[HSE06] InAlS2 [Cc]: calculated band-gap energy = 1.45 eV
[CAM-B3LYP] rhombohedral Bi2S2Se [R-3m], uniaxially strained by +0.8% along [1-100]: calculated band-gap energy = 4.11 eV
[HSE06@PBE] half-Heusler lithium zinc antimonide: calculated band-gap energy = 1.39 eV
[r2SCAN] tetragonal Mg3PbSe4 [I-42m]: calculated band-gap energy = 1.90 eV
[evGW0@r2SCAN] orthorhombic BaHN [Pnma]: calculated band-gap energy = 2.75 eV
[HSE06] monoclinic ordered Mg0.25Zn0.75S0.5Te0.5 [Pm]: calculated band-gap energy = 1.67 eV
[HSE12+SOC] Zn5S2Se2Te [R3m], +1.5% biaxial strain in the (10-10) plane: calculated band-gap energy = 1.08 eV
[r2SCAN+SOC] trigonal BrCs3F2 [P-3m1]: calculated band-gap energy = 4.67 eV
[PBEsol] cubic Co3Cr [Pm-3m], same cell size and shape as CrPd3: calculated band-gap energy = 0.00 eV
[PBEsol+DMFT] tetragonal AlGeMn2 [I4mm]: calculated band-gap energy = 0.00 eV
[LDA (VWN)] tetragonal Al3Mn2Ru [P4/mmm]: calculated band-gap energy = 0.00 eV
[HISS] orthorhombic Cu3Mg5 [Cmmm]: calculated band-gap energy = 0.00 eV
[HSE06] tetragonal BaFSe2Y [P4/mmm]: calculated band-gap energy = 2.40 eV
[HSE06] Ti2Ta3 [C2/m]: calculated band-gap energy = 0.00 eV
[TASK] monoclinic ordered Al0.5In1.5GeS [C2]: calculated band-gap energy = 1.42 eV
[HSE06+D3(BJ)] triclinic HfSSe5TiZr [P1]: calculated band-gap energy = 0.48 eV